Calculated properties

* (112)-oriented W4Ni2Rh3Ir7 surface (No. 115), ISPIN = 1: DFT (r2SCAN) work function φ 4.8 eV
* (011)-oriented MnP-type MoAs surface (No. 62): DFT (r2SCAN) work function φ 4.8 eV
* (20-23)-oriented Na2Cd surface (No. 194): r2SCAN+rVV10 work function φ 2.9 eV
* beta-WB (Cmcm), (111) surface: DFT-PBEsol work function φ 4.9 eV
* (001)-oriented ZrCrSi surface (No. 129): DFT (r2SCAN) work function φ 3.0 eV
* (103)-oriented LaCdSb2 surface (No. 129): r2SCAN+rVV10 work function φ 3.8 eV
* (331)-oriented LiPtZn2 surface (No. 225): r2SCAN+rVV10 work function φ 4.0 eV
* (30-32)-oriented MgPtGe surface (No. 189): DFT (r2SCAN) work function φ 4.2 eV
* (102)-oriented PtRuTe4 surface (No. 14): r2SCAN+rVV10 work function φ 4.8 eV
* (001)-oriented Zr2As surface (No. 139): r2SCAN+rVV10 work function φ 3.0 eV
* (110)-oriented MnSi2 surface (No. 64): DFT (r2SCAN) work function φ 4.9 eV
* (201)-oriented ScNiCu2 surface (No. 59), ISPIN = 1: DFT (r2SCAN) work function φ 4.1 eV
* Pd8Cu7In3 (Cmmm), (331) surface: r2SCAN+rVV10 work function φ 4.8 eV
* Tb3Pd3Ga8 (Cmcm), (100) surface: DFT (r2SCAN) work function φ 4.1 eV
* (100)-oriented SrCuAl3 surface (No. 107): DFT (r2SCAN) work function φ 3.8 eV
* (0001)-oriented Mo3Ga2N2 surface (No. 187): DFT (r2SCAN) work function φ 4.7 eV
* (001)-oriented Li2NbNi9Zn4Sb2 surface (No. 139), ISPIN = 1: DFT (r2SCAN) work function φ 3.9 eV
* (10-10)-oriented Zr6Ru6OsAl surface (No. 148): DFT (r2SCAN) work function φ 3.9 eV
* (221)-oriented L12 Pt3Sn surface (No. 221): DFT-PBEsol work function φ 4.9 eV
* (101)-oriented MoAs2S surface (No. 2): r2SCAN+rVV10 work function φ 4.8 eV
* (110)-oriented full-Heusler HfMnRh2 surface: DFT (r2SCAN) work function φ 4.4 eV
* (170)-oriented Nd2NiSn surface (No. 63), ISPIN = 1: DFT-PBEsol work function φ 3.1 eV
* (311)-oriented Au2TiAl surface (No. 225): DFT (r2SCAN) work function φ 4.2 eV
* KWO3 (P63/mmc), (11-22) surface: r2SCAN+rVV10 work function φ 3.6 eV
* Zr3Si2AsSe3 (Pmmn), (001) surface: DFT (r2SCAN) work function φ 4.8 eV
* (012)-oriented TaWMoAl surface (No. 47): DFT (r2SCAN) work function φ 4.5 eV
* (130)-oriented Zr5PdGe2 surface (No. 63): DFT (r2SCAN) work function φ 3.9 eV
* Sc3Ag2Zn2 (I4/mmm), (001) surface: DFT (r2SCAN) work function φ 4.2 eV
* (110)-oriented SrNi2P4 surface (No. 139), ISPIN = 1: DFT (r2SCAN) work function φ 3.1 eV
* (001)-oriented Mn2FeRh2Pd2Pb surface (No. 59): DFT (r2SCAN) work function φ 4.2 eV
* (001)-oriented Fe2CoSn surface (No. 63): DFT (r2SCAN) work function φ 4.5 eV
* (01-12)-oriented Ni3Ga2Al surface (No. 164), ISPIN = 1: DFT (r2SCAN) work function φ 4.8 eV